Formula  Space group  System  Method  Remark  E − E(C2/c ordering) [meV/atom]
NaSbTe2  P1, no. 1  58% unlike-species pairs, P1 ordering  Hartree-Fock  doubtful: it includes the strain energy of another functional's geometry  61.95
TaAl2C2  C2/m, no. 12  Immm-ordered  PET-OMAD-S (machine-learned potential)  -  27.64
Pb3SSe2  C2/m, no. 12  C2/m-ordered  DFT-PBEsol  -  -1.302